Computed values

Q: What does r2SCAN+rVV10 give for TlSr2YBr8 (P2/m)?
A: The energy above the hull (EAH) is 71 meV per atom, the energy of cohesion is 3.89 eV/atom, the density ρ is 4.19 g/cm3 and the formation energy with SOC is -2.007 eV/atom.

Task: estimate the r2SCAN+U result for Na4CoO4 (P-1).
Answer: bulk modulus B 58 GPa